Simulation summary

LAK on r²SCAN geometries run on amorphous InGaZnO4, O atom (neighbours Zn at 2.05 Å (which has 4 O), In at 2.08 Å (5 O), In at 2.12 Å (5 O), In at 2.23 Å (5 O); 4.55 Å from the defect) at an O vacancy holding one H (charge 0; as H on metal; the missing O was bonded to 1 In, 2 Ga and 1 Zn; nearest metals Ga at 1.8 Å, Zn at 2.1 Å, In at 2.3 Å, Ga at 2.4 Å and In at 3.3 Å) (remark: not checked against measurements; a learned potential made the glass; it may ionize in a larger cell; this form is never the stable one in HSE06) finished: ¹⁷O isotropic hyperfine coupling constant = -97.0 MHz, principal ¹⁷O HFCC (smallest in magnitude) = -87.0 MHz, principal ¹⁷O hyperfine coupling constant of intermediate magnitude = -88.0 MHz, ¹⁷O hyperfine principal value (largest in magnitude) = -117 MHz